{"formula": "amorphous InGaZnO4", "case": "O atom (bonded to 1 In, 1 Ga and 1 Zn; 3.72 Å from the defect) at an O vacancy (charge 0; the missing O was bonded to 1 In, 1 Ga and 1 Zn; nearest metals Zn at 1.6 Å, Ga at 1.9 Å, In at 1.9 Å, Ga at 2.6 Å and Ga at 3.0 Å)", "xc": "HSE06 on r2SCAN geometries", "remark": "such values missed their lab check; a learned potential made the glass", "quadrupole coupling C_Q of ¹⁷O [MHz]": 4.45}